DFT results

formula & space group & case & method & remark & result \\
\hline
trigonal GaB2P2Sb & #156 & - & r2SCAN & - & harmonic mean of the directional hole effective masses 0.230 m_0 \\
orthorhombic InAlPSb & #26 & neutral V_Al, 32-atom supercell, referenced to the pure elements & AM05 & doubtful: it includes the strain energy of another functional's geometry & ΔEf 2.64 eV \\
tetragonal LaScPd2 & #123 & (1 1 0) surface plane, 4.8 Å thick layer & HSE06 & - & calculated bandgap 0.00 eV \\
Cs2CuAuCl2Br4 & I4/mmm & (100) surface, 3.7 Å film & PBEsol & - & ionization potential (IP) 5.13 eV \\
orthorhombic Sr2IrAuIn4 & #38 & neutral Au_Ir, simulation box of 32 atoms & optPBE-vdW & - & density of states N(E) averaged over approximately EF ± 0.4 eV 0.469 states/eV per atom \\
tetragonal NbVCu2Ge4 & #99 & - & r2SCAN & - & density of states N(E) averaged over approximately EF ± 0.4 eV 0.264 states/eV per atom \\
orthorhombic Ru2Cl5Br & #38 & S_Cl (site 1 of 3), sublattice concentration 1/20 & HSE06+D3(BJ) & doubtful: it includes the strain energy of another functional's geometry & energy of substitution 0.81 eV \\
tetragonal LaAgF4 & #123 & (1 0 1) surface plane, 9.9 Å thick layer & PBEsol & - & ionization potential (IP) 5.97 eV \\
Sr5S4Se & C2/m & - & TM & doubtful: it includes the strain energy of another functional's geometry & formation enthalpy -2.26 eV per atom \\
Cs2BaI4 & C2/m & (010) surface, 7.6 Å film & r2SCAN+D4 & - & calculated bandgap 3.49 eV \\
triclinic Ru4Ta3NbC6 & #1 & - & PET-OMat-S (machine-learned potential) & - & aggregate shear-wave velocity VS 3.113 km/s; elastic Debye temperature θD 449.5 K \\
Zn2WO4 & C2/c & (001) surface, 4.3 Å film & HISS & doubtful: the cells may differ in a second way, such as a distortion that only some of them made, so their differences needn't come from the stated change & calculated direct band gap 2.050 eV \\
cubic Eu2RuH6 & #225 & - & PBEsol & - & average volume per atom 11.0 Å^3/atom \\
tetragonal IrRh4 & #87 & (1 1 0) surface plane, 12.7 Å thick layer & r2SCAN & - & surface formation energy 2.80 J m-2 \\
rhombohedral SnZrO3 & #148 & sheet, 2 ML & rVV10 & - & conduction-band effective mass 1.12 m_0 \\
ErNi2Ge2 & I4/mmm & (100) surface, 4.0 Å film & PBEsol & - & surface formation energy 1.44 J m-2 \\
rhombohedral Ge2HfTiO6 & #160 & (11-20) surface plane, 5.6 Å thick layer & r2SCAN & - & ionization potential (IP) 6.22 eV \\
tetragonal Cs3RbPd2H8 & #81 & - & r2SCAN & - & volumetric mass density 3.535 g/cm^3; average distance from each atom to its closest neighbor 2.060 Å; lattice parameter a 6.127 Å; cell length c 8.824 Å; average distance from Cs to its 8 nearest neighbors 3.148 Å; average distance from Rb to its 8 nearest neighbors 3.056 Å \\
monoclinic Ag2Cu2TeO6 & #12 & (0 1 0) surface plane, 13.2 Å thick layer & PBEsol & not the ground state & magnetic moment 0.14 Bohr magnetons per atom \\
cubic MgFeIr2 & #225 & (1 1 0) surface plane, 4.3 Å thick layer & SevenNet-0 (machine-learned potential) & - & surface formation energy 1.33 J m-2 \\
rhombohedral Ga2Al3PAs4 & #160 & - & HSE06 & - & lattice parameter a 3.989 Å; cell length c 48.82 Å \\
monoclinic H2MnPCO6 & #12 & As_P, sublattice concentration 1/4 & r2SCAN & - & lattice parameter a 5.996 Å; b-axis lattice constant 15.02 Å; cell length c 5.567 Å; ⟨d⟩ from the doped site to its 4 NNs 1.690 Å; volume change per atom 1.386 % \\
tetragonal PdPtGe & #119 & (1 0 0) surface plane, 4.0 Å thick layer & LDA & - & electron work function 5.15 eV \\
trigonal Au3Ag3In2 & #156 & - & PBEsol & - & lattice parameter a 2.950 Å; cell length c 19.78 Å; volumetric mass density 12.74 g/cm^3; average distance from each atom to its closest neighbor 2.885 Å; shortest interatomic distance 2.848 Å \\